{"compound": "ScH (scandium hydride)", "space_group": "P4/nmm", "method": "vdW-DF3-opt2", "magnetic moment [μ_B/atom]": 0.0}
{"compound": "BaHgI2", "space_group": "Fm-3m", "method": "r2SCAN+rVV10", "enthalpy of formation [eV per atom]": -1.5}
{"compound": "Na₂MgCdF₆ (sodium magnesium cadmium fluoride)", "space_group": "R3", "method": "r²SCAN", "calculated density [g/cm³]": 3.83, "cohesion energy [eV per atom]": 4.09}
{"compound": "Ca1 Ge1 O4 Zn1", "space_group": "I4̄", "method": "r2SCAN, for one domain at 0 K", "absolute c-axis piezoelectric strain coefficient d33 [pC/N]": 0.0}